Calculated properties

Within r²SCANh, a N substitutional on O (next to 3 Lu) in hexagonal ScLuY<sub>2</sub>O<sub>6</sub> [P-6m2, no. 187] (1 in every 18 substituted) (remark: doubtful) is found to have a calculated maximum bandgap in the neighbourhood of the Fermi energy of 2.418 eV.